Formula, Space group, System, Functional, Remark, Result
CH3CH2OH* → CH3CH2O* + H* on Mo(110) already carrying 3.6 × 10¹⁴ PF3/cm², -, 1.12 nm² cell, harmonic transition-state theory on rev-vdW-DF2, this method missed its lab check on clean surfaces' barriers, "log10 k_f(200 °C) in s⁻¹ 11.5; log10 k_f(300 °C) in s⁻¹ 11.8; log10 k_f(400 °C) in s⁻¹ 12.0; log₁₀(k_−1/s⁻¹), reverse step, per site with θ = 1 for each reacting adsorbate, T = 300 °C -1.0"
reaction Al(N(CH3)2)2(Cp)* → Al(N(CH3)2)(Cp)* + N(CH3)2* on Al/Cu-terminated η2-CuAl(001) (axes b < c < a), -, -, optB88-vdW//rev-vdW-DF2, the same calculation in rev-vdW-DF2 missed its lab check, transition-state energy referenced to the vapour-phase reactant -2.57 eV
V2AlC, P63/mmc, "Cl trapped at a vacancy of C, Cl next to 6 V", r2SCAN, -, shortest chlorine-vanadium distance 2.17 Å; off-center displacement of Cl from the vacancy at the nearest ideal C site 0.00 Å
Q³ α-cristobalite SiO2(101) surface (4.9 SiOH nm⁻²), -, "band of the bend of OH bonded to Si (mixed with the symmetric Si-O stretch of OH bonded to Si; the 3rd highest in wavenumber of 3 such; one mode per cell) at the reacting site after the step Si-O-H* + HfCl4 → Si-O-HfCl3* + HCl (earlier: SiCl4 binds at O-H and loses Cl as HCl, then H2O replaces the grafted group's Cl with OH, releasing HCl (three times)), 1.6 nm² cell", PBEsol, not checked against measurements; the product may have lower forms, IR band intensity per simulation cell (electric field along the surface normal) 2.6 km/mol
tetragonal Nb4N3 (niobium nitride), I4/mmm, interstitial Pd (Pd_i), RPBE on r2SCAN geometries, not checked against measurements, solution energy of Pd relative to bulk Pd 3.92 eV
cubic W, Pm-3n, "interstitial B (B_i), most stable site, B next to 7 W, B taken from α-rhombohedral B", r2SCAN+rVV10 on rescaled r2SCAN geometries, the same calculation in r2SCAN missed its lab check on heats of solution, energy of solution ΔE_sol (ZPE not included) 1.91 eV
Re single atom + 2 V_Se2 (adjacent columns) in free-standing 1H-WSe2 monolayer, -, at its deepest site, r2SCAN+rVV10, "at its deepest site the atom has taken the place of one W, which it pushed off", out-of-plane distance from the centre plane of the sheet 0.34 Å; Bader charge of Re -0.07 e; m_Hirshfeld(Re) 0.36 Bohr magnetons; total magnetisation 1 Bohr magnetons; r_min(Re–Se) 2.45 Å; r_min(Re–W) 2.46 Å
"Si2H6 on fluorinated anatase TiO2(101), 5.2 terminal + 5.2 bridging F per nm²", -, "coverage 0.86 per nm², reacted: split into 2 × SiH3 (on F), 1 Si-Si bond opened", r2SCAN+rVV10, "not checked against measurements; electrons probably enter the slab's conduction band, so it's sensitive to the cell and method; other products may be lower", reactive adsorption energy relative to the gas-phase molecule (negative = exothermic) -1.53 eV
diamond cubic Si, Fd-3m, "S on Si's site next to Te on Si's site, net spin 0 μB at charge +2 and 1 μB at charge +1", HISS, -, mass-weighted atomic displacement between the relaxed +2 and +1 charge states 0.48 amu^½ Å; maximum atomic displacement between charge states +2 and +1 0.03 Å
"Ir-doped Ru(10-11) (one substitutional dopant, site 4.4 Å below the surface)", -, -, rev-vdW-DF2, -, Ir height above the topmost atoms of the clean surface -4.37 Å; Ir displacement from the ideal lattice site 0.01 Å; closest iridium–ruthenium contact distance 2.65 Å; Bader charge on Ir -0.36 e; greatest distance moved by a host atom 0.02 Å
amorphous In-Ga oxide (In:Ga = 1:2), -, "Ga atom (with a share of the trapped electrons; neighbours O at 1.87, 1.89 and 1.91 Å; nearest metal In at 2.67 Å; 1.78 Å from the defect) at an O vacancy (charge 0; the missing O was bonded to 1 In and 2 Ga; nearest metals In at 1.7 Å, Ga at 1.8 Å, Ga at 2.8 Å, Ga at 3.1 Å and In at 3.3 Å)", LAK on r2SCAN geometries, such values missed their lab check; a learned potential made the glass; includes a lasting rearrangement of the glass, NQCC C_Q for Ga-71 -17.6 MHz; quadrupolar asymmetry 0.79
HfZrO4 (hafnium zirconium oxide), Pc, "interstitial N (N_i), net spin 1 μB at charge -2 and 0 μB at charge -3", HSE06, one charge is never the lowest (negative U); the same atoms are lower as another defect; such values missed their lab check, emission FWHM at 0 K for electron capture in charge state -2 0.60 eV
"SiH2Cl2 on N(CH3)2-covered, Si-terminated NbSi2(10-12) (N(CH3)2 coverage 3.9 nm⁻²)", -, 1.53 nm² cell, rev-vdW-DF2, an adsorbed state may be short-lived; it may split as it lands, Cl–Si bond length in the adsorbate 2.06 Å; Si–H bond length in the adsorbate 1.48 Å
Ga2O3 in the amorphous phase, -, "O atom (bonded to 4 Ga at 1.85 to 2.16 Å), defect-free, quenched sample 6", LAK on r2SCAN geometries, such values missed their lab check; a learned potential made the glass, nuclear quadrupole coupling constant C_Q of ¹⁷O 2.00 MHz
PF on Si-terminated Mo5Si3(110), -, -, RPBE//rev-vdW-DF2, the same calculation in rev-vdW-DF2 missed its lab check, formation energy w.r.t. HF(g) + PH3(g) + H2(g) -0.80 eV
InP (indium phosphide), -, "Ni incorporated on the In sublattice (Ni_In), charge -1, 2 unpaired electrons, no free-carrier scattering", r2SCAN + T-matrix and Boltzmann transport, "this method missed its lab check on dopants that give free carriers; the defect's scattering is probably a little low; leaves out scattering by the defect's spin or reorientation; rough, as it's largely extrapolated to long waves", "κ_ph (T = 300 K, n_def = 1 × 10²¹ cm⁻³) 6.09 W m⁻¹ K⁻¹"